Computed values

According to r²SCAN+rVV10, the reaction Ru(tmm)(CO)3 → Ru(tmm)(CO)2* + CO (Ru(tmm)(CO)3 = tricarbonyl(trimethylenemethane)ruthenium) at a full inhibitor layer of (dimethylamino)trimethylsilane (bound by SiMe3(NMe2) + H* → SiC3H9* + C2H7N; 2.5 per nm²), less one molecule per cell, on model Ru native oxide: disordered RuO₂ overlayer on Ru(0001), 3.8 OH per nm² (1.57 nm² cell) (remark: not checked against measurements; from a constrained structure, not a true saddle; one patch of a glass that a learned potential made; the true top may be higher) has a TS energy relative to separated reactants of 0.35 eV, an activation barrier from the adsorbed state of 1.06 eV and an inhibitor-induced shift in transition-state energy (inhibited minus uninhibited surface, each at its best site) of 0.03 eV.